Within PET-OMat-S (machine-learned potential), CoIn4 [Pm-3m] is found to have a volume of 25.1 Å³ per atom.

Within r²SCAN+D3(BJ), Cu2VSe2S2 [Cmm2] is found to have a volume of 21.5 Å³ per atom.

CdPb4Te2S3 [Immm, orthorhombic] was studied in DFT-HSE06, where its density equals 7.463 g/cm³, its mean distance to the nearest neighbour equals 2.909 Å, its lattice constant a equals 4.270 Å, its lattice constant b equals 6.274 Å, its lattice constant c equals 21.47 Å and its mean distance from Te to its 6 nearest neighbours equals 3.125 Å.

CdNaSbS3 [C2/c, monoclinic] was studied in DFT-PBEsol, where its calculated band gap equals 1.35 eV.

ordered Al0.75Ga0.25GeSe [Pm, monoclinic] was studied in r²SCAN+D3(BJ), where its hole mass (harmonic mean over directions) equals 0.195 m_e, its shear modulus (Hill average) equals 23.08 GPa, its Young's modulus (Hill average) equals 57.39 GPa, its energy of mixing from GaGeSe and AlGeSe in the R-3m structure equals -2.067 meV/atom and its Poisson's ratio (Hill average) equals 0.243.

A (101) film of Al2CuSc3 (slab thickness ca. 12 Å, Miller indices {310} in the underlying cubic lattice, Ga substitution at the outermost Al positions) was studied in DFT-HSE06, where its density of states within about 0.2 eV of the Fermi level equals 0.394 states/eV per atom.

A V_Mn (q = 0) center in GaMn4CuSe8 [I-4m2, tetragonal] (supercell of 28 atoms) was studied in DFT-PBEsol, where its density of states within about 0.4 eV of the Fermi level equals 0.547 states/eV per atom, its spin polarisation near the Fermi level equals 15.51 %, its net spin moment of the cell equals 23.37 μB and its largest spin moment on one atom equals 3.576 μB.

A (110)-oriented surface of Bi2Ni2HfMg [I-42d, tetragonal] (film 4.4 angstroms in thickness) was studied in DFT-HSE06, where its calculated smallest direct gap equals 0.496 eV.